DFT results

SnGe (space group F-43m) / r2SCAN+rVV10 / net magnetization 0.00 Bohr magnetons per atom